{"formula": "(101)-oriented alpha-cristobalite SiO₂ with 4.9 Q3 Si-OH surface sites per nm²", "case": "gain peak (mostly the symmetric N-H stretch of NH2 bonded to Hf) in the infrared difference spectrum (after less before, reacting groups only, field normal to the surface, 20 cm-1 line width) of the step O-HfCl3* + NH3 → O-HfCl2(NH2)* + HCl (earlier: HfCl4 binds at O-H and loses Cl as HCl), A_cell = 1.6 nm²", "xc": "r2SCAN+rVV10", "remark": "such values missed their lab check in r2SCAN+rVV10; the product may have lower forms", "band position (harmonic approximation) [cm-1]": 3477}
{"formula": "otherwise H-covered Si(110)", "case": "band of the bend of SiH bonded to three Si (the lower in wavenumber of 2 such; 2 modes per cell) at the reacting site after the step Si2H6(g) → SiH3* + SiH3* (at two bonded surface atoms (bare Ge and bare Ge)), 1.3 nm² cell", "xc": "PBEsol", "remark": "the product may have lower forms", "intensity-weighted mean harmonic frequency [cm-1]": 578}